Simulation summary

DFT-LDA predicts that a SrTiO₃–CaTiO₃ perovskite superlattice with (110) orientation (3 and 1 cation planes in turn, stress-free, space group Pnc2, pseudocubic axes a ≤ b, single domain at 0 K and fixed strain) (remark: the same calculation in r2SCAN+rVV10 missed its lab check; the cell is polar, so this may be a frozen ferroelectric's response; omits the quantum motion that keeps real SrTiO3 non-polar) has a dielectric constant perpendicular to the layers from a finite difference between ±1 MV/cm of 185, an electric-field-induced polarisation along the stacking direction at 1 MV/cm of 16.31 μC/cm² and an energy storage density at 1 MV/cm perpendicular to the layers of 6.80 J/cm³.